Computed values

Within r2SCAN, orthorhombic CuNiS$_{2}$ (Cmc2$_{1}$, No. 36) is found to have an absorption length at 30.4 nm (TDDFT) of 40.0 nm, an absorption length at 58.4 nm (TDDFT) of 10.8 nm, a TDDFT reflectance at 30.4 nm of 0.35 % and a TDDFT reflectance at 58.4 nm of 14.0 %. Within r2SCAN, Heusler Co$_{2}$FeSi is found to have an absorption length at 30.4 nm (TDDFT) of 16.6 nm, an absorption length at 58.4 nm (TDDFT) of 8.1 nm, a TDDFT reflectance at 30.4 nm of 0.93 % and a TDDFT reflectance at 58.4 nm of 19.5 %. Within r2SCAN, cubic SnSi$_{3}$ (Pm$\bar{3}$m, No. 221) is found to have an absorption length at 30.4 nm (TDDFT) of 64.2 nm, an absorption length at 58.4 nm (TDDFT) of 215.2 nm, a TDDFT reflectance at 30.4 nm of 0.14 % and a TDDFT reflectance at 58.4 nm of 3.3 %. c-Si was studied in r2SCAN, where its absorption length at 30.4 nm (TDDFT) equals 219.7 nm, its absorption length at 58.4 nm (TDDFT) equals 92.7 nm, its TDDFT reflectance at 30.4 nm equals 0.17 % and its TDDFT reflectance at 58.4 nm equals 5.5 %. Within r2SCAN, C49 HfSi$_{2}$ is found to have an absorption length at 30.4 nm (TDDFT) of 15.4 nm, an absorption length at 58.4 nm (TDDFT) of 58.2 nm, a TDDFT reflectance at 30.4 nm of 0.75 % and a TDDFT reflectance at 58.4 nm of 12.3 %. Within r2SCAN, monoclinic Ca$_{11}$Al$_{14}$O$_{32}$ (C2, No. 5) is found to have an absorption length at 30.4 nm (TDDFT) of 20.1 nm, an absorption length at 58.4 nm (TDDFT) of 12.8 nm, a TDDFT reflectance at 30.4 nm of 1.37 % and a TDDFT reflectance at 58.4 nm of 3.97 %. Within r2SCAN, tetragonal Zr$_{3}$Si$_{2}$ (P4/mbm, No. 127) is found to have an absorption length at 30.4 nm (TDDFT) of 9.0 nm, an absorption length at 58.4 nm (TDDFT) of 77.7 nm, a TDDFT reflectance at 30.4 nm of 2.86 % and a TDDFT reflectance at 58.4 nm of 4.8 %. Within r2SCAN, orthorhombic BaSr$_{2}$IrO$_{5}$ (Immm, No. 71) is found to have an absorption length at 30.4 nm (TDDFT) of 18.1 nm, an absorption length at 58.4 nm (TDDFT) of 6.8 nm, a TDDFT reflectance at 30.4 nm of 1.88 % and a TDDFT reflectance at 58.4 nm of 9.8 %. Within r2SCAN, orthorhombic Er$_{3}$Pt$_{2}$Si$_{3}$ (Cmcm, No. 63) is found to have an absorption length at 30.4 nm (TDDFT) of 11.6 nm, an absorption length at 58.4 nm (TDDFT) of 22.7 nm, a TDDFT reflectance at 30.4 nm of 2.23 % and a TDDFT reflectance at 58.4 nm of 3.94 %. monoclinic RuSb$_{3}$O$_{7}$ (C2, No. 5) was studied in r2SCAN, where its absorption length at 30.4 nm (TDDFT) equals 19.8 nm, its absorption length at 58.4 nm (TDDFT) equals 9.5 nm, its TDDFT reflectance at 30.4 nm equals 0.62 % and its TDDFT reflectance at 58.4 nm equals 9.7 %. Within r2SCAN, W2AlB2 (P4/mbm) is found to have an absorption length at 30.4 nm (TDDFT) of 29.4 nm, an absorption length at 58.4 nm (TDDFT) of 7.1 nm, a TDDFT reflectance at 30.4 nm of 0.20 % and a TDDFT reflectance at 58.4 nm of 46.1 %. cubic ScB$_{6}$ (Pm$\bar{3}$m, No. 221) was studied in r2SCAN, where its absorption length at 30.4 nm (TDDFT) equals 12.6 nm, its absorption length at 58.4 nm (TDDFT) equals 11.6 nm, its TDDFT reflectance at 30.4 nm equals 3.43 % and its TDDFT reflectance at 58.4 nm equals 14.4 %.